Calculated properties

At the DFT (r2SCAN) level, HfZr₃O₈ (P4̄m2) (biaxially strained by -0.8% in the (001) plane) shows a strain-induced change in total energy of 2.909 meV atom⁻¹ and an average of the two in-plane principal stresses (tension taken as positive) of -4.861 GPa.
According to DFT (PBEsol), ZrTiO4 (P2/c) (+2.4% biaxial strain in the (001) plane) has a strain-induced change in total energy of 11.58 meV atom⁻¹ and an average of the two in-plane principal stresses (tension taken as positive) of 6.262 GPa.
At the SevenNet-0 (machine-learned potential) level, HfTi2ZrO8 (Pmm2) (+1.8% shear strain between [010] and [001]) shows a strain-induced change in total energy of 0.367 meV atom⁻¹ and a tangential stress of 0.539 GPa.
At the GFN1-xTB (tight binding) level, SiGe₇ (Pmm2) (biaxially strained by +0.5% in the (001) plane) shows a strain-induced change in total energy of 0.387 meV atom⁻¹ and an average of the two in-plane principal stresses (tension taken as positive) of 0.576 GPa.
At the SevenNet-l3i5 (machine-learned potential) level, ZrNbF6 (Fm-3m) (+1% biaxial strain in the (111) plane, other dimensions held) shows a strain-induced change in total energy of 2.088 meV atom⁻¹ and an average of the two in-plane principal stresses (tension taken as positive) of 1.748 GPa.
At the PET-OMat-S+D3(BJ) (machine-learned potential) level, arsenic triselenide (As₂Se₃) (C2/m) (biaxially strained by +1% in the (100) plane) shows a strain-induced change in total energy of 1.353 meV atom⁻¹ and an average of the two in-plane principal stresses (tension taken as positive) of 0.894 GPa.
According to PET-OMat-S (machine-learned potential), Ge5Si2C3 (R3m) (+1.2% shear strain between [0001] and [11-20]) has a strain-induced change in total energy of 0.337 meV atom⁻¹ and a tangential stress of 0.618 GPa.
At the DFT (r2SCAN) level, antifluorite Rb2S (Fm-3m) (-2% biaxial strain in the (001) plane) shows a strain-induced change in total energy of 3.345 meV atom⁻¹ and an average of the two in-plane principal stresses (tension taken as positive) of -0.676 GPa.
At the WC level, rutile hafnium oxide (-1% uniaxial strain parallel to [100]) shows a strain-induced change in total energy of 0.536 meV atom⁻¹ and a uniaxial stress σ (positive in tension) of -1.270 GPa.
According to DFT (r2SCAN), In5P2As3 (Imm2) (-1% biaxial strain in the (010) plane) has a strain-induced change in total energy of 2.056 meV atom⁻¹ and an average of the two in-plane principal stresses (tension taken as positive) of -1.220 GPa.
At the PET-OMat-S+D3(BJ) (machine-learned potential) level, Ga₄AlP₂As₃ (R3m) (biaxially strained by -2.25% in the (0001) plane) shows a strain-induced change in total energy of 11.78 meV atom⁻¹ and an average of the two in-plane principal stresses (tension taken as positive) of -4.013 GPa.
According to GFN1-xTB (tight binding), ZrTi₃O₈ (Cm) (biaxially strained by -1% in the (100) plane) has a strain-induced change in total energy of 1.500 meV atom⁻¹ and an average of the two in-plane principal stresses (tension taken as positive) of -2.139 GPa.
At the DFT (PBE) level, Li3AgCl3Br (I4mm) (+2% uniaxial strain along [110]) shows a strain-induced change in total energy of 0.828 meV atom⁻¹ and a uniaxial stress σ (positive in tension) of 0.615 GPa.
At the SevenNet-0 (machine-learned potential) level, WMo₂Si₆ (C222) (biaxially strained by -0.75% in the (010) plane) shows a strain-induced change in total energy of 1.016 meV atom⁻¹ and an average of the two in-plane principal stresses (tension taken as positive) of -1.588 GPa.
According to DFT (PBE), V6Cu2CO (P4/mmm) (+3% biaxial strain in the (001) plane, other dimensions held) (remark: doubtful) has a strain-induced change in total energy of 28.02 meV atom⁻¹.
According to MACE-MPA-0 (machine-learned potential), InGa2AlP4 (Pm) (-2% uniaxial strain along [001]) has a strain-induced change in total energy of 2.887 meV atom⁻¹ and a uniaxial stress σ (positive in tension) of -2.057 GPa.
At the PET-OMAD-S (machine-learned potential) level, NbZrTi2Si4 (Pmmm) (+1.6% uniaxial strain along [001]) shows a strain-induced change in total energy of 1.934 meV atom⁻¹ and a uniaxial stress σ (positive in tension) of 2.524 GPa.
At the DFT (PBE) level, Ga₄SnO₈ (C2/m) (ε_biax = +4.5% in the (100) plane, all other strains zero) shows a strain-induced change in total energy of 52.28 meV atom⁻¹ and an average of the two in-plane principal stresses (tension taken as positive) of 14.29 GPa.
At the DFT (LDA) level, Pb₃ZrTi₂O₉ (Pmm2) (+1.5% uniaxial strain parallel to [100]) shows a strain-induced change in total energy of 1.527 meV atom⁻¹ and a uniaxial stress σ (positive in tension) of 2.567 GPa.
According to Stillinger-Weber (force field), Zn₄SeTe₃ (R3m) (+0.75% uniaxial strain parallel to [0001]) has a strain-induced change in total energy of 0.345 meV atom⁻¹ and a uniaxial stress σ (positive in tension) of 0.567 GPa.
At the DFT (PBEsol) level, Pb₂GeS₃ (P3̄m1) (biaxially strained by +2.4% in the (0001) plane) shows a strain-induced change in total energy of 7.121 meV atom⁻¹ and an average of the two in-plane principal stresses (tension taken as positive) of 2.027 GPa.
At the MACE-MPA-0 (machine-learned potential) level, β-yttrium disilicate (+1.6% uniaxial strain parallel to [001]) shows a strain-induced change in total energy of 1.232 meV atom⁻¹ and a uniaxial stress σ (positive in tension) of 1.852 GPa.
According to DFT (PBE), cubic Ba2BiTaO6 (Fm-3m) (+1.6% biaxial strain in the (001) plane, other dimensions held) has a strain-induced change in total energy of 7.127 meV atom⁻¹ and an average of the two in-plane principal stresses (tension taken as positive) of 4.540 GPa.
According to PET-MAD-S 1.6 (machine-learned potential), MgZnSe₂ (P4̄m2) (biaxially strained by +0.5% in the (100) plane) has a strain-induced change in total energy of 0.371 meV atom⁻¹ and an average of the two in-plane principal stresses (tension taken as positive) of 0.493 GPa.